Simulation summary

According to r2SCAN, W2NiPt3 [#59] has a formation energy of -0.25 eV per atom.

According to r2SCAN, YZrCu2As3 [#160] has a formation energy of -0.92 eV per atom.

At the r2SCAN level, Ni5As3 [#15] shows a formation energy of -0.19 eV per atom.

According to r2SCAN, Zr10Ru3N6 [I4/mmm] has a formation energy of -1.46 eV per atom.

At the r2SCAN level, Mg21O20 [#47] shows a formation energy of -2.78 eV per atom.

According to r2SCAN+rVV10, LiSbSeS [#9] has a formation energy of -0.75 eV per atom.

According to r2SCAN, Ca2Th3Hf5N10 [#12] (spin-restricted) has a formation energy of -1.79 eV per atom.

According to r2SCAN+rVV10, TlCdF3 [P4/nmm] has a formation energy of -2.26 eV per atom.

According to r2SCAN+rVV10, MgInAlAs2Te [P63mc] has a formation energy of -0.59 eV per atom.

At the r2SCAN level, Ta2WAu [#131] shows a formation energy of 0.09 eV per atom.

According to r2SCAN, La2UO6 [#19] has a formation energy of -3.64 eV per atom.

At the r2SCAN level, CsPaAs2 [P63/mmc] shows a formation energy of -1.01 eV per atom.